HISS gives HfVMo2N2 [Amm2] a density of states within about 0.2 eV of the Fermi level of 0.506 states/eV per atom.

r2SCAN predicts that SrVFeP2 [I-4m2] (remark: doubtful) has a bulk modulus of 72 GPa.

PBEsol+DMFT predicts that GaZnNi2Y4 [R-3m, #166] has a largest lasting moment of a d shell in the paramagnet of 0.131 μB, a largest instantaneous moment of a d shell of 1.030 μB and a mass enhancement of the quasiparticles of 1.202.

PBEsol+DMFT predicts that Mn3MoHf2 [R-3m, #166] has a largest lasting moment of a d shell in the paramagnet of 1.025 μB, a largest instantaneous moment of a d shell of 2.292 μB and a mass enhancement of the quasiparticles of 2.046.

rVV10 gives VTiS3Se [Pm, #6] (remark: without LO-TO splitting) a top optical phonon of 353 cm-1.

LDA predicts that FeAg2SiS4 [Pc, #7] (↑↑↓↓ spin order) has a density of states within about 0.4 eV of the Fermi level of 0.368 states/eV per atom, a largest spin moment on one atom of 2.932 μB and an energy relative to the parallel start of -14.98 meV per Fe atom.

PET-OMat-S (machine-learned potential) predicts that CuFeSb [P4/nmm] has a lowest optical phonon at the zone centre (negative if imaginary) of 84.17 cm⁻¹.

r2SCAN gives Cd2Au3PdCa2 [P3m1, #156] an energy of formation of -0.63 eV/atom.

LDA gives TiZr2Se3Te3 [P3m1, #156] (at 1.5 gigapascals) a density of states within about 0.2 eV of the Fermi level of 0.305 states/eV per atom.

PBEsol predicts that BaLaBS4 [C2/m] has an energy of formation of -1.61 eV/atom.

BLYP gives Sr3SiN3 [R-3, #148] (remark: doubtful: it includes the strain energy of another functional's geometry) an energy of formation of -0.89 eV/atom.

r2SCAN gives Mn3CdSe2Te2 [R3m, #160] (remark: not the ground state) a largest spin moment on one atom of 4.587 μB.